Calculated properties

* Mg2C (P-3m1): HSE06 average DOS within approximately ±0.4 eV of the Fermi level 0.258 states/eV per atom
* ordered Cs1.5K0.5AgSb (Pm), mercury-on-silver substitution, 1 of 8 replaced: r2SCAN (remark: doubtful) calculated largest energy gap near the Fermi level 0.788 eV